Computed values

Q: What does r2SCAN+rVV10 give for YOI on PtSe2?
A: The interface binding energy is 12.1 meV/Å^2, the vertical distance between the layers is 3.69 Å and the potential step due to the interface dipole is -0.145 eV.

Task: estimate the r2SCAN+rVV10 with HSE06 band edges result for P21/m HfS3(001) on C2/c Nb2O5(100).
Answer: valence band step from Nb2O5 to HfS3 1.64 eV and conduction band step from Nb2O5 to HfS3 -0.526 eV

Q: What does r2SCAN+rVV10 give for Pnma Cr3C(001) on Fm-3m HoS(100)?
A: The ideal work of separation (W_sep) is 2.48 J m-2, the shortest nearest-neighbour distance across the interface is 2.27 Å and the work function difference (Cr3C minus HoS) is 2.02 eV.

Q: What does r2SCAN+rVV10 with HSE06 band edges give for single-layer MoS2 in contact with Zn(10-10) (remark: this method failed a lab check: a barrier's change between two contacts, against spectra)?
A: The n-type Schottky barrier height is 0.495 eV and the p-type Schottky barrier height is 1.58 eV.

Q: What does r2SCAN+rVV10 give for Im-3m W(110) on Cmcm CrB(010)?
A: The ideal work of separation (W_sep) is 6.01 J m-2, the shortest nearest-neighbour distance across the interface is 2.10 Å and the work function difference (W minus CrB) is 0.0147 eV.

Q: What does r2SCAN+rVV10 with HSE06 band edges give for LaOI on MgAl2S4 (remark: this method failed a lab check: barrier for holes)?
A: The valence band step from LaOI to MgAl2S4 is 1.04 eV.

Q: What does r2SCAN+rVV10 with HSE06 band edges give for a film of cubic ScAl3(110) on perovskite YScO3(001) (remark: this method failed a lab check: a barrier's change between two metals on one substrate)?
A: The n-type Schottky barrier height is 3.07 eV and the p-type Schottky barrier height is 3.23 eV.

Task: estimate the r2SCAN+rVV10 with HSE06 band edges result for a film of cubic Ca3SnO(110) on cubic SrF2(110), coincidence cell 2.
Answer: valence band step from SrF2 to Ca3SnO 8.42 eV and conduction band step from SrF2 to Ca3SnO -0.413 eV